Simulation summary

NdCsO2 (I4_1/amd) was studied in DFT-PBE, where its ρ_calc equals 6.021 g/cm3, its average nearest-neighbour interatomic distance equals 2.349 Å, its unit-cell parameter a equals 5.545 Å, its unit-cell parameter c equals 11.09 Å and its average Cs-site bond length (4 nearest neighbors) equals 2.834 Å. Experimentally, NdCsO2 (β-RbScO2 type, P-6m2) has a density of 6.28 g/cm³ (powder).
Within LAK, PdNi (Pm-3m) (remark: doubtful: it includes the strain energy of another functional's geometry) is found to have an E_form of 0.1 eV per atom.